First-principles data

Na2LiGaAs2 (Cmce), (110) surface, 13.9 Å film; HSE06@PBE; CBM depth below vacuum: 3.2 eV